Simulation summary

crystal, space group, case, method, remark, result
HfZr3Nb, P-1, "(010) surface, 21.0 Å film", DFT-HSE06, doubtful: it includes the strain energy of another functional's geometry, surface energy 1.75 J/m2
Zn6Ni, Cmcm, "V_Zn^{0} defect (next to 2 Ni and 9 Zn), 28-atom host supercell, Ni-rich regime", DFT-PBEsol, -, formation energy 0.86 eV
anti-CdCl2-type Y2C, -, -, DFT-HSE06, "doubtful: the average over energy may be far from the value at the Fermi level itself, and can even change the other way", density of states within about 0.2 eV of the Fermi level 0.587 states/eV per atom
VNb2Ti, F-43m, "(110) surface, 9.0 Å thick film", DFT-PBEsol, -, surface energy 2.21 J/m2
LaCa2SbO6, P21/c, -, DFT-r2SCAN, -, calculated smallest direct gap 4.665 eV
HfMnIrRh, F-43m, "(110) surface, 4.4 Å film", DFT-HSE06, doubtful: it includes the strain energy of another functional's geometry, surface energy 2.08 J/m2
ZrSnS4, Pmn21, "sheet, 2 layers", rev-vdW-DF2, -, ionization energy 6.68 eV
ThNa2As2, P-3m1, "(10-11) surface, 17.2 Å thick film", DFT-r2SCAN, -, electron affinity 4.11 eV
Ru2SrGeP, I4mm, -, PET-MAD-S 1.6 (machine-learned potential), -, shear modulus (Hill average) 52.40 GPa; Young's modulus (Hill average) 125.7 GPa; elastic constant C11 199.1 GPa; elastic constant C12 67.87 GPa; elastic constant C13 42.53 GPa; elastic constant C33 56.53 GPa
Cr3V, P4/mmm, "Mo_V defect, site fraction 1/8", HSEsol, -, density of states within about 0.4 eV of the Fermi level 0.416 states/eV per atom
TiTaMnIr, F-43m, "(110) surface, 6.5 Å film", SevenNet-l3i5 (machine-learned potential), -, surface energy 1.65 J/m2
IrLi2Si3, P63/mmc, "N_i^{0} defect, 36-atom supercell, referenced to the pure elements", DFT-PBEsol, -, formation energy 0.26 eV
PdSrSb, I41md, "Ca_Sr defect, site fraction 1/10", PET-OMat-S (machine-learned potential), -, substitution energy 0.20 eV
ZrHfBa2F12, C222, -, vdW-DF-cx, doubtful: it relaxed to a cell whose proportions differ from the given one's by over 8%, mean electron effective mass 5.90 m_e
ScIn2AlN4, I-4, "(100) surface, 9.6 Å film", DFT-PBEsol, -, ionization energy 5.33 eV
Pb6SSe2Te3, P3m1, "Ga substituting for Pb (site 1 of 6), 1 in 18", DFT-PBEsol, -, substitution energy 1.02 eV